{"compound": "W vacancy (V_W) in amorphous W64B20N16", "system": "averaged over the different sites", "method": "RPBE on r2SCAN geometries", "remark": "not checked against measurements; a learned potential made the glass; sites were chosen for an easy hop of the host's atom", "W vacancy formation energy, bulk tungsten reference [eV]": 1.80}
{"compound": "an interstitial O2 molecule in amorphous In-Ga oxide (In:Ga = 3:1)", "system": "at a site beside a void where it rests at charge 0 as a triplet O2 molecule, with O bonded to no metal, and O bonded to In at 2.49 Å, Fermi level at the conduction band minimum, against O2 gas", "method": "DD-PBE0", "remark": "a learned potential made the glass; not checked against measurements, and a related check on crystals missed; without dispersion; one site in one model", "formation energy at charge 0 [eV]": 1.18, "formation energy at charge -1 [eV]": 0.57, "formation energy at charge -2 [eV]": 0.33}
{"compound": "CH3C(CH)CH2 adsorbed on Al/Sc-terminated Al3Sc(111)", "method": "optB88-vdW//rev-vdW-DF2", "remark": "the same calculation in rev-vdW-DF2 missed its lab check", "formation energy ΔEf with respect to gaseous CH4 and H2 [eV]": 3.04}
{"compound": "an interstitial N2 molecule in amorphous In-Ga-Zn oxide (In:Ga:Zn = 1:4:1)", "system": "at a site beside a void where it rests at charge 0 as an N2 molecule, with N bonded to no metal, and N bonded to no metal, Fermi level at the conduction band minimum, against N2 gas", "method": "HISS", "remark": "a learned potential made the glass; not checked against measurements; without dispersion; one site in one model", "formation energy at charge 0 [eV]": 1.39}
{"compound": "NH2 adsorbed on Ni-terminated δ-Ni2Si(100) (axes b < a < c)", "method": "rev-vdW-DF2", "remark": "this method missed its lab check", "formation energy ΔEf with respect to gaseous NH3 and H2 [eV]": -0.80}
{"compound": "an O vacancy near the interface of amorphous Al2O3 on amorphous SiO2", "system": "0.6 Å into the amorphous Al2O3 from interface 1, at a site bonded to 1 Al + 1 Si, Fermi level at the VBM of amorphous Al2O3, against O2 molecules", "method": "HISS", "remark": "one site in one model; a lower structure may be missing; not checked against measurements", "formation energy of the defect with charge q = +2 [eV]": -1.02}
{"compound": "adsorbed SiClCH3 on the Si-terminated (011) surface of MnP-type RhSi (axis convention b < a < c)", "method": "r2SCAN+rVV10//rev-vdW-DF2", "remark": "the same calculation in rev-vdW-DF2 missed its lab check; some starts fell apart, so it may be short-lived", "reaction energy of formation from gaseous CH4, SiH4, HCl and H2 [eV]": -1.95}
{"compound": "CH2N* on the Mo/N-terminated β-Mo2N(001) surface", "method": "rev-vdW-DF2", "remark": "this method missed its lab check", "E_form (ref. CH4(g), NH3(g), H2(g)) [eV]": 0.33}
{"compound": "Ti(NH)Br2 adsorbed on N/Ti-terminated TiN(100)", "method": "optB88-vdW//rev-vdW-DF2", "remark": "the same calculation in rev-vdW-DF2 missed its lab check", "formation energy ΔEf with respect to solid titanium and gaseous HBr, NH3 and H2 [eV]": -5.54}
{"compound": "interstitial O in amorphous In-Ga-Zn oxide (In:Ga:Zn = 1:1:2)", "system": "at a site where it rests at charge 0 as a peroxide ion, with O bonded to Ga at 2.14 Å, Zn at 2.16 Å, In at 2.22 Å, and O bonded to Ga at 1.91 Å, Zn at 2.10 Å, Zn at 2.11 Å, Fermi level at the conduction band minimum, against ½O2", "method": "DFT (r2SCAN)", "remark": "a learned potential made the glass; not checked against measurements, and a related check on crystals missed; a single hole may be bound too weakly; one site in one model", "formation energy at charge -1 [eV]": 0.43}
{"compound": "the Ru adatom on hcp Ru(11-21)", "system": "ideal cut", "method": "RPBE", "remark": "not checked against measurements; this ideal face wouldn't be stable in equilibrium", "E_f (relative to bulk) [eV]": 0.11}
{"compound": "Al(CH3)3Cl on Cu(111)", "method": "optB88-vdW//rev-vdW-DF2", "remark": "the same calculation in rev-vdW-DF2 missed its lab check", "formation energy ΔEf with respect to solid aluminum and gaseous CH4, HCl and H2 [eV]": -0.06}
{"compound": "atomic B adsorbed on Si-terminated C54-TiSi2(111)", "method": "RPBE//rev-vdW-DF2", "remark": "the same calculation in rev-vdW-DF2 missed its lab check; the surface itself rearranges", "formation energy ΔEf with respect to gaseous BH3 and H2 [eV]": -0.47}
{"compound": "cyclo[CCHCHCHCHCH] adsorbed on Mo/Si-terminated tetragonal MoSi2(110)", "method": "optB88-vdW//rev-vdW-DF2", "remark": "the same calculation in rev-vdW-DF2 missed its lab check", "formation energy ΔEf with respect to gaseous CH4 and H2 [eV]": 5.99}
{"compound": "N on O's site in amorphous InGaZnO4", "system": "at an O site originally bonded to Ga at 1.85 Å, Ga at 1.86 Å, Zn at 2.11 Å, Fermi level at the conduction band minimum, against ½N2 and ½O2", "method": "HISS", "remark": "a learned potential made the glass; not checked against measurements, and a related check on crystals missed; a single hole may be bound too weakly; one site in one model", "formation energy at charge 0 [eV]": 4.59}
{"compound": "RhCl adsorbed on Rh(111) precovered with 6.0 CO per nm²", "system": "1.01 nm² cell", "method": "rev-vdW-DF2", "remark": "this method missed its lab check on clean surfaces", "formation energy relative to Rh(s), HCl(g) and H2(g) [eV]": 0.13, "ΔE_ads relative to the clean surface (positive = weaker adsorption) [eV]": -0.10}